Calculated properties

| formula | space group | method | remark | average P-site bond length (first coordination sphere) [angstrom] |
|---|---|---|---|---|
| Al2P4N3As3 | Amm2, No. 38 | r2SCAN+D3(BJ) | doubtful: a label or description may not fit the structure that was computed | 2.036 |
| P3Te2S2 | C2/m, No. 12 | PBEsol | doubtful: a label or description may not fit the structure that was computed | 2.580 |
| Y2InGaAl3P7 | Cm, No. 8 | r2SCAN | - | 2.448 |
| C10H4P2S2 | P2_1/c, No. 14 | r2SCAN+D3(BJ) | - | 1.553 |
| K2CP2 | C2/m | HSE06 | - | 1.643 |
| C11H20P2O3 | P1, No. 1 | rVV10 | doubtful: the result may have an error that comes from the set-up or the analysis | 1.783 |
| Sr3Mg2P4 | C2/m, No. 12 | r2SCAN | - | 2.525 |
| P3AsS6 | P21/m | rev-vdW-DF2 | - | 2.467 |